Calculated properties

With DFT-LDA, we obtain for Li2CdSiSeS2Te (P1) (remark: doubtful: it includes the strain energy of another functional's geometry) a mixing energy relative to Li2CdSiSe3Te and Li2CdSiS3Te in the Cm structure of -3.933 meV atom⁻¹.